{"compound": "Nb5Ge2Sb", "space_group": "I4/mcm", "system": "neutral Nb vacancy (4-fold site), 32-atom cell", "method": "HSE06 hybrid DFT", "electronic DOS in a window of about ±0.4 eV centered on the Fermi energy [states/eV per atom]": 0.393}
{"compound": "monoclinic SnSi7C2", "space_group": "#8", "system": "neutral interstitial lithium atom, 30-atom cell", "method": "HSE06 hybrid DFT", "electronic DOS in a window of about ±0.4 eV centered on the Fermi energy [states/eV per atom]": 0.096}
{"compound": "tetragonal NiCaAsN", "space_group": "#129", "method": "r2SCAN+SOC", "electronic DOS in a window of about ±0.4 eV centered on the Fermi energy [states/eV per atom]": 0.364}
{"compound": "φ-AgIn2", "space_group": "I4/mcm", "system": "Al substituting for Ag, 1 in 8", "method": "HISS", "electronic DOS in a window of about ±0.4 eV centered on the Fermi energy [states/eV per atom]": 0.311}
{"compound": "CaLa2Zn", "space_group": "P4mm", "method": "DFT (PBEsol)", "electronic DOS in a window of about ±0.4 eV centered on the Fermi energy [states/eV per atom]": 1.134}
{"compound": "δ-WN", "space_group": "P-6m2", "system": "Cd substituting for W, 1 in 18", "method": "HSE06 hybrid DFT", "electronic DOS in a window of about ±0.4 eV centered on the Fermi energy [states/eV per atom]": 0.290}
{"compound": "triclinic LaBa3O4", "space_group": "#2", "method": "r2SCAN+SOC", "electronic DOS in a window of about ±0.4 eV centered on the Fermi energy [states/eV per atom]": 0.235}
{"compound": "full-Heusler AlFeCo2", "system": "tin-on-iron substitution, 1 in 8", "method": "r2SCAN meta-GGA", "electronic DOS in a window of about ±0.4 eV centered on the Fermi energy [states/eV per atom]": 0.381, "spin polarization around the Fermi energy [%]": 4.57, "total magnetic moment per cell [Bohr magnetons]": 36.12, "largest on-site spin moment [Bohr magnetons]": 2.976}